Simulation summary

| Compound | Case | Functional | Remark | Thermochemical threshold Eth(0 K) [eV] |
|---|---|---|---|---|
| F⁻ formation from gaseous MoOF by electron-induced ion-pair dissociation, leaving MoO⁺ | - | CCSD(T)//ωB97X-D3(BJ) | not checked against measurements; some of this molecule's thresholds have a large triples correction; a ground state's spin is unsure | 10.12 |
| gas-phase dissociative electron attachment e⁻ + Co(CO)(NO)(CNMe) → Co(CO)(NO)⁻ + CNMe | CNMe: methyl isocyanide | B2GP-PLYP-D3(BJ)//ωB97X-D3(BJ) | not checked against measurements | 0.36 |
| gas-phase ion-pair formation e⁻ + dmae → (CH3)2NCH2CH2⁺ (rearranged) + O⁻ + e⁻ | parent molecule: 2-dimethylaminoethoxyl radical | PBE0-D3(BJ)//ωB97X-D3(BJ) | not checked against measurements | 7.45 |
| the gas-phase ion-pair formation e⁻ + CHF2Br → CF2Br⁺ + H⁻ + e⁻ | - | r²SCAN-D4//ωB97X-D3(BJ) | not checked against measurements | 11.77 |